Computed values

B-type Lu<sub>2</sub>Si<sub>2</sub>O<sub>7</sub> was studied in r2SCAN, where its mean Bader basin volume (Lu) equals 11.8 Å³, its mean Bader basin volume (Si) equals 2.8 Å³ and its mean Bader basin volume (O) equals 14.0 Å³. NaV3O6 in P-1 was studied in r2SCAN+U, where its mean Bader basin volume (Na) equals 8.3 Å³, its mean Bader basin volume (V) equals 7.3 Å³ and its mean Bader basin volume (O) equals 13.2 Å³. Within r2SCAN, IrGdSi in No. 62 is found to have a mean Bader basin volume (Gd) of 16.2 Å³, a mean Bader basin volume (Ir) of 23.5 Å³ and a mean Bader basin volume (Si) of 14.8 Å³. Zn<sub>4</sub>AuPt<sub>3</sub>La<sub>2</sub> in No. 115 was studied in r2SCAN, where its mean Bader basin volume (La) equals 21.6 Å³, its mean Bader basin volume (Pt) equals 25.1 Å³, its mean Bader basin volume (Au) equals 22.4 Å³ and its mean Bader basin volume (Zn) equals 13.7 Å³. PtPdRhFe in No. 119 was studied in r2SCAN, where its mean Bader basin volume (Fe) equals 10.1 Å³, its mean Bader basin volume (Rh) equals 14.9 Å³, its mean Bader basin volume (Pd) equals 14.7 Å³ and its mean Bader basin volume (Pt) equals 17.3 Å³. V<sub>2</sub>MnRaLi<sub>2</sub>O<sub>8</sub> in No. 147 was studied in r2SCAN+U, where its mean Bader basin volume (Li) equals 3.2 Å³, its mean Bader basin volume (Ra) equals 25.3 Å³, its mean Bader basin volume (Mn) equals 9.8 Å³, its mean Bader basin volume (V) equals 7.5 Å³ and its mean Bader basin volume (O) equals 15.2 Å³. Within r2SCAN+rVV10, AuPdCs<sub>2</sub>Br<sub>6</sub> in No. 139 is found to have a mean Bader basin volume (Cs) of 36.1 Å³, a mean Bader basin volume (Pd) of 16.2 Å³, a mean Bader basin volume (Au) of 20.6 Å³ and a mean Bader basin volume (Br) of 32.2 Å³. Ni<sub>2</sub>Ge<sub>3</sub>S<sub>3</sub> in No. 148 was studied in r2SCAN, where its mean Bader basin volume (Ni) equals 11.9 Å³, its mean Bader basin volume (Ge) equals 16.7 Å³ and its mean Bader basin volume (S) equals 20.6 Å³. Within r2SCAN, SrLa4Al4TiO15 in Pmma is found to have a mean Bader basin volume (Sr) of 15.1 Å³, a mean Bader basin volume (La) of 16.7 Å³, a mean Bader basin volume (Al) of 3.1 Å³, a mean Bader basin volume (Ti) of 6.5 Å³ and a mean Bader basin volume (O) of 11.8 Å³. Within r2SCAN, Hf2TiZn in P4/mmm is found to have a mean Bader basin volume (Hf) of 20.6 Å³, a mean Bader basin volume (Ti) of 15.0 Å³ and a mean Bader basin volume (Zn) of 20.0 Å³. Within r2SCAN, Ca2Pt2InGa3 in Cm is found to have a mean Bader basin volume (Ca) of 13.6 Å³, a mean Bader basin volume (Pt) of 26.4 Å³, a mean Bader basin volume (In) of 23.4 Å³ and a mean Bader basin volume (Ga) of 18.8 Å³. Within r2SCAN+rVV10, C13H12BF2N3 in P-1 is found to have a mean Bader basin volume (C) of 10.3 Å³, a mean Bader basin volume (H) of 6.1 Å³, a mean Bader basin volume (B) of 1.2 Å³, a mean Bader basin volume (N) of 12.5 Å³ and a mean Bader basin volume (F) of 15.5 Å³. Within r2SCAN, PrSbO4 in P21/c is found to have a mean Bader basin volume (Pr) of 17.0 Å³, a mean Bader basin volume (Sb) of 9.1 Å³ and a mean Bader basin volume (O) of 13.8 Å³. Within r2SCAN+rVV10, Sr5Mo2P7 in P-1 is found to have a mean Bader basin volume (Sr) of 20.1 Å³, a mean Bader basin volume (Mo) of 16.9 Å³ and a mean Bader basin volume (P) of 34.0 Å³. Within r2SCAN, Rh3ZnAl2 in P4/mmm is found to have a mean Bader basin volume (Rh) of 19.6 Å³, a mean Bader basin volume (Zn) of 10.6 Å³ and a mean Bader basin volume (Al) of 4.9 Å³. hexagonal ZnRbF<sub>3</sub> was studied in r2SCAN, where its mean Bader basin volume (Rb) equals 22.7 Å³, its mean Bader basin volume (Zn) equals 8.5 Å³ and its mean Bader basin volume (F) equals 13.6 Å³. Within r2SCAN+rVV10, CsRb5Cl6 in C2/m is found to have a mean Bader basin volume (Cs) of 38.7 Å³, a mean Bader basin volume (Rb) of 29.1 Å³ and a mean Bader basin volume (Cl) of 39.9 Å³. Within r2SCAN, Al<sub>4</sub>Ir<sub>4</sub>Sr<sub>3</sub> in No. 217 is found to have a mean Bader basin volume (Sr) of 19.1 Å³, a mean Bader basin volume (Ir) of 34.0 Å³ and a mean Bader basin volume (Al) of 10.1 Å³. Within r2SCAN+rVV10, Rb<sub>6</sub>OTe<sub>2</sub> in No. 164 is found to have a mean Bader basin volume (Rb) of 29.7 Å³, a mean Bader basin volume (O) of 20.8 Å³ and a mean Bader basin volume (Te) of 62.0 Å³. Within r2SCAN+U, CrTi<sub>3</sub>V<sub>2</sub>P<sub>6</sub>O<sub>24</sub> in No. 146 is found to have a mean Bader basin volume (Cr) of 7.6 Å³, a mean Bader basin volume (Ti) of 7.2 Å³, a mean Bader basin volume (V) of 11.9 Å³, a mean Bader basin volume (P) of 2.8 Å³ and a mean Bader basin volume (O) of 15.2 Å³. Within r2SCAN+rVV10, C<sub>12</sub>H<sub>17</sub>N<sub>3</sub>O<sub>2</sub>S in No. 7 is found to have a mean Bader basin volume (C) of 9.5 Å³, a mean Bader basin volume (H) of 6.1 Å³, a mean Bader basin volume (O) of 16.3 Å³, a mean Bader basin volume (N) of 13.8 Å³ and a mean Bader basin volume (S) of 31.4 Å³. RuAg<sub>2</sub>TlBr<sub>8</sub> in No. 10 was studied in r2SCAN+rVV10, where its mean Bader basin volume (Tl) equals 21.0 Å³, its mean Bader basin volume (Ag) equals 19.6 Å³, its mean Bader basin volume (Ru) equals 14.6 Å³ and its mean Bader basin volume (Br) equals 31.7 Å³. Within r2SCAN, AlPdSr in No. 62 is found to have a mean Bader basin volume (Sr) of 19.4 Å³, a mean Bader basin volume (Pd) of 33.1 Å³ and a mean Bader basin volume (Al) of 16.7 Å³. Within r2SCAN, Eu3P6O6N8 in P-3 is found to have a mean Bader basin volume (Eu) of 18.6 Å³, a mean Bader basin volume (P) of 3.2 Å³, a mean Bader basin volume (O) of 14.5 Å³ and a mean Bader basin volume (N) of 14.5 Å³. Within r2SCAN+rVV10, LaRb<sub>3</sub>Sb<sub>2</sub>Te<sub>6</sub> in No. 12 is found to have a mean Bader basin volume (Rb) of 30.3 Å³, a mean Bader basin volume (La) of 24.0 Å³, a mean Bader basin volume (Sb) of 25.7 Å³ and a mean Bader basin volume (Te) of 48.7 Å³. Rh<sub>3</sub>NiB<sub>2</sub> in No. 72 was studied in r2SCAN, where its mean Bader basin volume (Ni) equals 11.2 Å³, its mean Bader basin volume (Rh) equals 14.4 Å³ and its mean Bader basin volume (B) equals 6.8 Å³. Bi<sub>2</sub>Pd<sub>4</sub>Zr<sub>3</sub>Sb<sub>2</sub> in No. 121 was studied in r2SCAN, where its mean Bader basin volume (Zr) equals 15.4 Å³, its mean Bader basin volume (Pd) equals 23.1 Å³, its mean Bader basin volume (Bi) equals 32.4 Å³ and its mean Bader basin volume (Sb) equals 28.3 Å³. Ti5Se8 in C2/m was studied in r2SCAN, where its mean Bader basin volume (Ti) equals 10.1 Å³ and its mean Bader basin volume (Se) equals 27.8 Å³. Within r2SCAN+U, CoSrBaO<sub>4</sub> in No. 11 is found to have a mean Bader basin volume (Ba) of 25.0 Å³, a mean Bader basin volume (Sr) of 16.7 Å³, a mean Bader basin volume (Co) of 8.7 Å³ and a mean Bader basin volume (O) of 16.7 Å³. Within r2SCAN+rVV10, In<sub>5</sub>Se<sub>5</sub>Cl in No. 11 is found to have a mean Bader basin volume (In) of 21.2 Å³, a mean Bader basin volume (Se) of 31.1 Å³ and a mean Bader basin volume (Cl) of 28.2 Å³. PdCo<sub>5</sub> in No. 12 was studied in r2SCAN, where its mean Bader basin volume (Co) equals 10.9 Å³ and its mean Bader basin volume (Pd) equals 15.2 Å³. Within r2SCAN, Sr5LaIn6 in Cmmm is found to have a mean Bader basin volume (Sr) of 21.7 Å³, a mean Bader basin volume (La) of 27.5 Å³ and a mean Bader basin volume (In) of 43.2 Å³.